DFT results

Formula  Space group  Case  Functional  Remark  Intragrain lattice thermal conductivity along a for a grain size of 100 nm [W/(m·K)]  Lattice thermal conductivity along the b axis within a single 100 nm grain [W/(m·K)]  Lattice contribution to the thermal conductivity along c within one grain of size 100 nm [W/(m·K)]
Sr6CaHf(BO3)6  No. 148  at a temperature of 300 K  r2SCAN  -  1.1  1.1  1.4
ZrW2O8  C2/m  at 300 K  r2SCAN+rVV10  -  3.1  3.1  1.6
MgHf2O5  No. 63  at a temperature of 300 K  r2SCAN  -  7.3  4.4  4.7
HgZn2O3  No. 43  at a temperature of 300 K  r2SCAN  -  1.5  1.1  1.4
KGa3  No. 119  at a temperature of 300 K  r2SCAN  -  1.0  1.0  0.98
WTe2 (tungsten ditelluride)  No. 187  at a temperature of 300 K  r2SCAN+rVV10  -  12  12  0.33
Fe3Ga4  No. 12  at a temperature of 600 K  r2SCAN  metallic, and in good metals electrons carry most of the heat; the lattice part leaves out scattering by electrons, so may be too high  1.2  1.1  1.3
MgMn2(BO3)2  R-3  at 300 K  r2SCAN+U  -  3.8  3.8  3.1